At the r2SCAN level, a neutral vacant oxygen site (Vac_O) in monoclinic Ti5NbO12 in C2/m shows a ΔM_tot per vacancy of 3.16 μ_B.

At the r2SCAN level, Y5GaSe5 in C2/m (temperature: 300) shows a four-phonon scattering rate of heat-carrying phonons normalized to their total rate at 300 K (Boltzmann equation, r2SCAN functional) of 11.0 % and a cutoff MFP giving half of the total lattice thermal conductivity at 300 K by the BTE with the r2SCAN meta-GGA of 32.6 nm.